- monoclinic Sc2SnTe5 (space group C2/m): r2SCAN+rVV10 (remark: the magnetic order is undecided) net spin moment 0.01 Bohr magnetons per atom
- orthorhombic NiRuW (space group Pnma): DFT-r2SCAN net spin moment 0.00 Bohr magnetons per atom
- orthorhombic Ca3Co2N4NaNi2 (space group Cmm2): DFT-PBEsol net spin moment 0.00 Bohr magnetons per atom
- tetragonal BaI2 (space group P4_2/mnm): DFT-r2SCAN net spin moment 0.00 Bohr magnetons per atom
- CsVF3 (space group P63/mmc): DFT-r2SCAN net spin moment 0.00 Bohr magnetons per atom
- cubic BiF6Mg (space group Fm-3m): DFT-r2SCAN net spin moment 0.00 Bohr magnetons per atom
- cubic FLi6OSb (space group F-43m): r2SCAN+rVV10 net spin moment 0.00 Bohr magnetons per atom
- orthorhombic Cu2O4Ru (space group Imma): DFT-r2SCAN net spin moment 0.29 Bohr magnetons per atom